Computed values

DFT (PBEsol) gives Mg2In (space group I4/mmm) an atomic volume of 23 Å3/atom.

HSE06 hybrid DFT gives Cs3Pb2I2Br5 (space group I4/mmm) a calculated VBM–CBM gap of 2.5 eV.

r2SCAN+rVV10 predicts that Rb2PtP2 (space group Cmcm) has a frequency of the lowest Γ-point optical mode of 40 cm-1 and a top of the phonon spectrum at Γ with the LO–TO correction applied of 505 cm-1.

r2SCAN+rVV10 gives Ba2PtTe (space group R-3m) a heat of formation of -1.4 eV/atom.

G0W0@r2SCAN, before the exciton predicts that MgCN2 (space group R-3m) has a calculated QP gap E_g (G₀W₀, no e–h interaction) of 6.74 eV.

r2SCAN meta-GGA predicts that Li3AgCr2O8 (space group C2/m) has a heat of formation of -1.9 eV/atom.

HSE06 hybrid DFT predicts that BaTi2O5 (space group Pnma) has a calculated lowest direct bandgap of 4.72 eV.

DFT (PBEsol) predicts that Zr3Ge (space group Pm-3n) has a net magnetic moment μ of 0.0 μ_B/atom.